Computed values

| Compound | Space group | Case | Functional | Remark | Transition level above the valence band top at -2% biaxial strain in the (001) plane (+1/0) [eV] |
|---|---|---|---|---|---|
| beta-Ga2O3 | C2/m | Ca on Ga's site next to Zr on Ga's site, in its lowest form at each charge | hybrid DFT (HSE06) | the supercell may bias an open shell's anisotropy; it may have changed its form; not checked against measurements | 0.529 |
| 4H-SiC | P6_3mc | defect pair of interstitial C and a substitutional vanadium impurity at the Si site, in its lowest form at each charge | hybrid DFT (HSE06) | the spin is unsure; a charge isn't stable at this strain; not checked against measurements | 1.630 |